Calculated properties

With DFT-PBEsol, we obtain for ordered ZnS0.5Se0.5 (I-42m) a ΔE relative to the P-4m2 ordered structure (33% unlike pairs) of -0.647 meV/atom.
Calculations on ordered InSb0.5As0.5 (I-42m) with PET-OMat-S (machine-learned potential) yield a ΔE relative to the P-4m2 ordered structure (33% unlike pairs) of -2.478 meV/atom.